Relaxed structures from a DFT study of Pb at the coincidence interface of Cu(111) with β-Si3N4(0001)

They can include metastable forms and reference structures, such as a clean host or a free molecule. Learned potentials proposed many of the starting structures, and made any amorphous part.

A slab (Cu60N32PbSi24), relaxed in r2SCAN with the first 23 atoms held:
117
Lattice="7.5849 0 0 -3.7924 6.5687 0 0 0 37.65" pbc="T T F"
N 2.398 0.211 15.464
N 6.218 1.977 15.464
Si 0.215 2.674 15.516
N 0.006 4.386 15.549
N 2.779 4.402 15.464
Si -1.581 5.061 15.516
Si 1.384 5.423 15.516
Si 2.376 1.151 16.909
Si 5.415 1.488 16.909
N 1.024 2.183 16.947
N 3.798 2.197 16.91
Si 3.604 3.951 16.909
N -2.411 4.607 16.947
N 1.406 6.37 16.947
Cu 0.073 2.856 18.585
Cu -1.353 5.094 18.585
Cu 1.298 5.21 18.585
Cu 3.698 0.677 18.944
Cu 5.165 2.87 18.944
Cu 2.532 3.043 18.944
Cu 1.276 0.68 18.962
Cu 6.373 0.77 18.962
Cu 3.747 5.14 18.962
Pb 4.409 3.237 5.266
N -0.005 4.352 6.476
Si -1.726 5.146 6.636
N 2.351 0.205 6.694
N 6.121 1.964 6.693
N 2.801 4.374 6.77
Si -0.043 2.724 6.963
Si 1.39 5.145 7.003
Si 2.376 1.116 8.072
Si 5.339 1.478 8.142
N 3.766 2.192 8.096
N 0.978 2.201 8.204
Si 3.614 3.922 8.214
N -2.385 4.581 8.22
N 1.35 6.317 8.225
N 2.371 0.245 9.629
N 6.185 1.913 9.634
N -0.005 4.368 9.63
Si -1.592 5.094 9.643
Si 0.171 2.644 9.689
N 2.794 4.405 9.681
Si 1.381 5.395 9.715
Si 2.406 1.163 11.088
Si 5.368 1.507 11.108
N 0.998 2.174 11.123
N 3.79 2.199 11.1
Si 3.608 3.914 11.124
N -2.398 4.619 11.118
N 1.39 6.354 11.139
N 2.39 0.226 12.558
N 6.205 1.959 12.561
Si 0.2 2.667 12.585
N 0.005 4.381 12.583
N 2.795 4.405 12.575
Si -1.579 5.073 12.576
Si 1.387 5.411 12.596
Si 2.408 1.167 14.014
Si 5.38 1.508 14.02
N 1.007 2.182 14.034
N 3.797 2.196 14.04
Si 3.606 3.914 14.024
N -2.4 4.617 14.033
N 1.407 6.357 14.04
Cu 0.005 4.387 20.654
Cu -1.215 2.215 20.94
Cu 1.266 2.21 20.926
Cu -2.512 4.383 20.926
Cu 2.494 4.416 20.94
Cu -1.267 6.528 20.94
Cu 1.258 6.567 20.927
Cu 0.004 0.008 20.981
Cu 3.797 2.197 20.958
Cu 0.002 1.477 23.006
Cu 2.522 1.46 22.987
Cu 5.067 1.471 22.989
Cu -1.251 3.67 22.96
Cu 1.245 3.669 22.956
Cu 3.783 3.669 22.988
Cu -2.527 5.843 23.007
Cu -0.002 5.831 22.959
Cu 2.52 5.85 23.005
Cu 3.791 0.737 25.037
Cu -0.003 2.937 25.05
Cu 2.516 2.93 25.035
Cu 5.053 2.938 25.036
Cu 1.253 5.12 25.049
Cu 1.254 0.742 25.061
Cu 6.319 0.737 25.062
Cu -1.266 5.116 25.051
Cu 3.79 5.125 25.061
Cu 2.519 0.011 27.103
Cu 5.047 0.011 27.11
Cu 7.574 0.013 27.141
Cu -1.272 2.205 27.1
Cu 1.253 2.206 27.111
Cu 3.782 2.202 27.096
Cu -2.535 4.394 27.112
Cu -0.01 4.392 27.124
Cu 2.517 4.394 27.1
Cu 2.497 1.465 29.137
Cu 5.06 1.466 29.137
Cu 3.777 3.684 29.137
Cu -0.016 1.512 29.185
Cu -1.263 3.674 29.186
Cu 1.234 3.676 29.188
Cu -2.512 5.839 29.184
Cu -0.015 5.836 29.186
Cu 2.482 5.834 29.187
Cu 1.247 0.745 31.134
Cu 6.308 0.742 31.135
Cu 3.779 0.787 31.123
Cu 2.553 2.912 31.123
Cu 5.005 2.912 31.122
Cu 3.781 5.127 31.135

A slab (Cu59N32PbSi24), relaxed in r2SCAN with the first 23 atoms held:
116
Lattice="7.5849 0 0 -3.7924 6.5687 0 0 0 37.65" pbc="T T F"
N 2.398 0.211 15.464
N 6.218 1.977 15.464
Si 0.215 2.674 15.516
N 0.006 4.386 15.549
N 2.779 4.402 15.464
Si -1.581 5.061 15.516
Si 1.384 5.423 15.516
Si 2.376 1.151 16.909
Si 5.415 1.488 16.909
N 1.024 2.183 16.947
N 3.798 2.197 16.91
Si 3.604 3.951 16.909
N -2.411 4.607 16.947
N 1.406 6.37 16.947
Cu 0.073 2.856 18.585
Cu -1.353 5.094 18.585
Cu 1.298 5.21 18.585
Cu 3.698 0.677 18.944
Cu 5.165 2.87 18.944
Cu 2.532 3.043 18.944
Cu 1.276 0.68 18.962
Cu 6.373 0.77 18.962
Cu 3.747 5.14 18.962
N 0.006 4.386 6.497
N 2.367 0.26 6.713
N 6.191 1.925 6.713
N 2.837 4.405 6.713
Si -0.025 2.71 6.967
Si 1.473 5.197 6.967
Si -1.43 5.251 6.967
Si 2.404 1.184 8.116
Si 5.373 1.495 8.116
Si 3.619 3.911 8.116
N 3.798 2.197 8.157
N 1.031 2.269 8.218
N -2.34 4.557 8.218
N 1.327 6.332 8.218
N 2.35 0.248 9.641
N 6.21 1.916 9.641
N 0.006 4.386 9.645
N 2.835 4.425 9.641
Si 0.184 2.659 9.695
Si -1.579 5.095 9.695
Si 1.413 5.404 9.695
Si 2.412 1.17 11.101
Si 5.38 1.509 11.101
N 1.013 2.193 11.132
N 3.798 2.197 11.111
Si 3.603 3.91 11.101
N -2.397 4.611 11.132
N 1.402 6.355 11.132
N 2.387 0.226 12.563
N 6.211 1.96 12.563
Si 0.203 2.672 12.588
N 0.006 4.386 12.589
N 2.797 4.404 12.563
Si -1.577 5.072 12.588
Si 1.392 5.414 12.588
Si 2.41 1.169 14.017
Si 5.383 1.508 14.017
N 1.011 2.185 14.038
N 3.798 2.197 14.043
Si 3.603 3.913 14.017
N -2.403 4.617 14.038
N 1.41 6.357 14.038
Cu 0.001 4.39 20.653
Cu 5.048 0.002 20.925
Cu -1.218 2.218 20.939
Cu 1.263 2.215 20.924
Cu -2.515 4.385 20.926
Cu 2.488 4.419 20.934
Cu -1.27 6.532 20.941
Cu 0.001 0.01 20.983
Cu 3.793 2.2 20.958
Cu -0.002 1.482 23.005
Cu 2.516 1.464 22.99
Cu 5.061 1.474 22.984
Cu -1.254 3.674 22.96
Cu 1.242 3.673 22.957
Cu 3.776 3.674 22.986
Cu -2.532 5.846 23.005
Cu -0.007 5.835 22.959
Cu 2.514 5.852 23
Cu 3.783 0.743 25.036
Cu -0.006 2.943 25.047
Cu 2.51 2.937 25.042
Cu 5.045 2.943 25.027
Cu 1.247 5.125 25.048
Cu 1.244 0.747 25.065
Cu 6.306 0.743 25.051
Cu -1.275 5.125 25.05
Cu 3.778 5.135 25.056
Cu 2.505 0.02 27.109
Cu 5.04 0.005 27.107
Cu 7.554 0.025 27.146
Cu -1.273 2.21 27.078
Cu 1.253 2.225 27.124
Cu 3.778 2.209 27.095
Cu 0 4.39 27.12
Cu 2.501 4.393 27.113
Cu 5.026 4.409 27.096
Cu 2.506 1.492 29.139
Cu 5.063 1.46 29.122
Cu -1.3 3.688 29.091
Cu 3.751 3.679 29.133
Cu 0.002 1.56 29.168
Cu -0.034 5.827 29.155
Cu 2.451 5.799 29.192
Cu -2.554 5.868 29.185
Cu 3.836 0.721 31.117
Cu 6.357 0.744 31.125
Cu 1.266 0.788 31.14
Cu 5.112 2.924 31.113
Cu 3.79 5.119 31.145
Cu 2.656 2.878 31.17
Pb 0.241 4.013 31.297
